Simulation summary

Formula	Space group	System	Method	Remark	Result
amorphous InGaZnO4 (cooled at 3 K/ps)	-	O atom (neighbours Ga at 1.87 Å (which has 4 O), Zn at 1.98 Å (4 O), In at 2.14 Å (5 O), Ga at 2.20 Å (5 O); 2.88 Å from the defect) at an O vacancy with one H 2.5 Å away (charge 0; as H on metal; the missing O was bonded to 3 In; the metals nearest to the vacant site are In at 2.1 Å, In at 2.1 Å, In at 2.2 Å, Zn at 2.9 Å and Ga at 3.5 Å)	DFT (r2SCAN)	a learned potential made the glass; it may ionize in a larger cell; this form is never the stable one in HSE06	site-projected s spin magnetisation (PAW sphere) 0.004 electrons; α minus β p-electron population in the atom's PAW sphere 0.028 electrons
baddeleyite (ZrO2)	-	substitutional Nb impurity at the Zr site (Nb_{Zr}), charge 0, spin 1/2, about C1 symmetry, nucleus: O with 2 Zr at 2.07 to 2.08 Å and 1 Nb at 2.08 Å, 2.08 Å from the atom with the most spin	r2SCAN on HSE06 geometries	-	Voronoi spin population of the atom 0.013 electrons
gaseous PCl2(SH)	-	name: dichloro(sulfanyl)phosphine	binary-encounter-Bethe (BEB) theory on Hartree-Fock orbitals with an ωB97M-V threshold	this method missed its lab check	total electron-impact ionization cross section at the peak 13.0 Å²
H3PO4-promoted aqueous hydrolysis of the B–O bond in the borosilicate glass model cluster BF2–OSi(OH)3	-	3 additional explicit water molecules, 1 M etchant, associative mechanism	ωB97M-V/SMD//B3LYP-D4	this method missed its lab check	free energy of intermediate 1 (adduct) at 25 °C with respect to the separated reactants -30.3 kJ mol⁻¹
polar orthorhombic (Pca21) ZrO2 with Sn on 6.25% of the cation sites	-	(001) film, 0% epitaxial strain, one Zr30Sn2O64 SQS supercell	DFT (PBEsol)	not checked against measurements	cell parameter a 5.263 Å; lattice parameter b 5.048 Å; unit-cell dimension along the c axis 5.074 Å
amorphous ternary oxide containing indium and gallium in a mole ratio of 1 to 2	-	Ga atom (bonded to 4 O at 1.82 to 1.89 Å), defect-free, melt-quenched sample 7	DFT (r2SCAN)	such values missed their lab check; a learned potential made the glass	quadrupole interaction constant C_Q of the ⁷¹Ga nucleus -14.7 MHz; EFG asymmetry parameter η 0.84
the reaction CH3OH* → CH3O* + H* on Ir(211) precovered with 1.8 CH2CHCH2 per nm²	-	1.09 nm² cell	optB88-vdW//rev-vdW-DF2	the same calculation in rev-vdW-DF2 missed its lab check on clean surfaces' barriers	activation energy from the adsorbed reactant 0.45 eV; activation energy of the reverse reaction from the separately adsorbed products 1.21 eV; coverage-induced shift of the transition-state energy from its clean-surface value, both relative to the gas phase 0.02 eV
reaction Ti(CH3CH(CH3)O)4* + H* → Ti(CH3CH(CH3)O)3* + CH3CH(CH3)OH* on Si/Ti-terminated Ti5Si3(0001)	-	-	rev-vdW-DF2	the program warned about an electronic state; the saddle is only one stage's, and another may be higher; a much lower path may exist; DFT didn't follow the whole path	Ti-O bond length in the transition state (breaking bond) 2.18 Å; O-H bond length in the transition state (forming bond) 1.29 Å; ν_imag of the transition state (magnitude, slab frozen) 1202 cm-1; net Bader charge on the adsorbate in the activated complex -0.54 e; zero-point vibrational energy correction to the forward reaction barrier -0.09 eV
ZrN	Fm-3m	under a constant hydrostatic tension of 2 GPa, in shear on (110) along [1-10], other stresses relaxed, stress and strain counted from the hydrostatic state	DFT (r2SCAN)	-	enthalpy per atom relative to the unsheared state at a shear strain of 1.4% 1.5 meV/atom; enthalpy per atom relative to the unsheared state at a shear strain of 3.5% 9.4 meV/atom; enthalpy per atom relative to the unsheared state at a shear strain of 7% 37.4 meV/atom; enthalpy per atom relative to the unsheared state at a shear strain of 10.5% 82.2 meV/atom
Zn/Si co-substituted AlN in the layered hexagonal phase, kept flat, with cation-site fractions of 16.7% and 16.7%, respectively	-	epitaxially strained to the (0001) plane of the wurtzite phase at -2% biaxial strain, single Al32Zn8Si8N48 SQS	DFT (PBEsol)	not checked against measurements	energy above the wurtzite film 599.0 meV per formula unit
clean Cu2O(111)	-	Cl atom (in Cl3Si; bonded to Si; one of 2 alike) of reacted SiCl4 (split into Cl3Si (on Cu and O) and Cl (on Cu)), surface concentration Γ = 0.81 nm⁻²	HSE06 ΔSCF on r2SCAN+rVV10 geometries	not checked against measurements; another termination may be more stable; the surface is metastable, as it has a lower form; includes a rearrangement of the slab; other products may be lower; less sure, as electrons probably drifted into a level that the hole pulls down	Cl 2p3/2 binding energy shift relative to Cl bonded to Si in gas-phase SiCl4 -1.14 eV
amorphous ternary oxide containing gallium and zinc in a mole ratio of 5 to 1	-	O atom (bonded to 3 Ga; 2.71 Å from the defect) at interstitial H (charge -1; as H on metal; nearest metals Ga at 1.6 Å, Ga at 2.7 Å, Ga at 3.2 Å, Ga at 3.2 Å and Zn at 3.4 Å)	LAK on r2SCAN geometries	such values missed their lab check; a learned potential made the glass; usually not the lowest form at this charge; includes a lasting rearrangement of the glass	¹⁷O quadrupolar coupling constant C_Q 4.99 MHz
the aqueous cleavage of the Si-O bond of SiF3-OSiH3 (a cluster model of SiO2) by water	-	2 further explicit waters, in pure water, associative path	r2SCAN-D4/SMD//B3LYP-D4	this method missed its lab check	ΔG‡ at 25 °C (maximum rise in G from the reactants or any prior minimum) 27.4 kJ mol⁻¹; log₁₀(k_TST/s⁻¹) per bond (pure H₂O, 25 °C) 8.0
one adsorbed W atom on the bare (110) surface of IrO2	-	unreacted on the surface	r2SCAN+rVV10	this method missed its lab check; may include a change of the surface itself; rests on an intact structure that is metastable against reacting with the surface; the thin slab distorts	energy required to remove the adatom from the surface to vacuum as a free atom 6.88 eV
hydrogen transfer to the surface (Co(CH2CHCH2)(CO)3* → Co(CH2CHCH)(CO)3* + H*) on Si-terminated CoSi2(111) with an initial Si adatom density of 16.1 nm⁻²	-	supercell area of 1.49 nm²	r2SCAN+rVV10//rev-vdW-DF2	the same calculation in rev-vdW-DF2 missed its lab check on clean surfaces' barriers; the barrier may be too low, as DFT didn't follow the whole path	activation energy from the adsorbed reactant 0.62 eV; Ea,app (from the gas-phase reactant) -0.60 eV
hydrogen segregated at the Cu(111)∥Al-terminated wz-AlN(0001) coincidence interface	-	one solute per 0.72 nm² of interface, lattice-matched at 13:9 surface cells with a 13.9° twist, mismatch strain of -2.2% and -2.2% taken up by AlN	DFT (r2SCAN)	not checked against measurements; an idealized interface, with no sites tried inside the AlN	minimum segregation energy over all sites, relative to an interstitial site in bulk Cu (negative if bound) -0.38 eV
amorphous ternary oxide containing indium and gallium in a mole ratio of 1 to 5	-	O atom (bonded to 2 In and 1 Ga; 3.84 Å from the defect) at interstitial H (charge -1; as H on metal; nearest metals In at 1.8 Å, Ga at 2.5 Å, Ga at 2.7 Å, Ga at 2.9 Å and Ga at 3.0 Å)	HSE06 on r2SCAN geometries	such values missed their lab check; a learned potential made the glass; usually not the lowest form at this charge	¹⁷O quadrupolar coupling constant C_Q 5.46 MHz
alpha-quartz SiO2	P3221	S on O's site next to Sn on Si's site, charge +3, spin 1/2, about C1 symmetry, nucleus: Si with 4 O at 1.57 to 1.75 Å, 2.95 Å from the atom with the most spin	PBEsol on HSE06 geometries	-	Voronoi spin population of the atom 0.003 electrons
Ru(EtCp)2 adsorbed on Al-terminated RuAl(100) precovered with 6.2 CH3 per nm²	-	supercell area of 1.61 nm²	r2SCAN+rVV10//rev-vdW-DF2	the same calculation in rev-vdW-DF2 missed its lab check on clean surfaces; it binds differently on the clean surface	change in adsorption energy relative to the clean surface (positive = weaker binding) -0.18 eV
ZnO	-	vacancy–F defect pair (V_{Zn}–F_{O}), total magnetic moment 1 μB for q = 0 and 0 μB for q = -1	DD-r2SCAN	the carrier changes its orbital on the way; such barriers missed their lab check, and real ones can be far lower	classical barrier to electron trapping by the defect in charge state 0, from configuration-coordinate curves 0.26 eV; ΔEb for e⁻ capture (Marcus), initial charge state 0 0.43 eV; nonradiative hole capture barrier in the Marcus approximation, charge state -1 before capture 0.05 eV
Ge	-	P–In defect pair (P_{Ge}–In_{Ge}), trigonal C_3v center with net charge 0, cell parameters taken from experiment	DFT (r2SCAN)	-	average P–Ge bond length (3 bonds of the defect P, 64-site supercell, single k-point) 2.390 Å; total spin magnetic moment 0 Bohr magnetons
amorphous In-Ga-Zn-O (In:Ga:Zn = 1:4:1)	-	In atom (bonded to 6 O; 3.95 Å from the defect) at an O vacancy holding one H (charge +1; as H on metal; the missing O was bonded to 3 Ga; nearest metals Ga at 1.7 Å, Ga at 1.9 Å, Ga at 2.4 Å, Ga at 3.6 Å and Ga at 3.8 Å)	DFT (r2SCAN)	such values missed their lab check, which had only other elements; a learned potential made the glass	nuclear quadrupole interaction constant C_Q(¹¹⁵In) 195 MHz; EFG asymmetry parameter η 0.74
clean Ni(111)	-	ordered monolayer of the thiol C6HF5S (R-SH → RS* + ½ H2, R = pentafluorophenyl), molecular coverage 3.21 nm⁻², 2 per periodic cell	rev-vdW-DF2	this kind of calculation missed its lab check; such changes were mostly too negative	change in work function after coating (Δφ) -0.16 eV
amorphous In-Ga-Zn-O (In:Ga:Zn = 3:1:1)	-	O atom (bonded to 4 In; 3.22 Å from the defect) at an O vacancy holding two H (charge +2; as one H on metal and a hydroxyl; the missing O was bonded to 1 In and 2 Ga; nearest metals Ga at 1.9 Å, Ga at 2.2 Å, In at 2.8 Å, In at 3.4 Å and In at 3.5 Å)	LAK on r2SCAN geometries	such values missed their lab check; a learned potential made the glass	¹⁷O quadrupolar coupling constant C_Q 1.65 MHz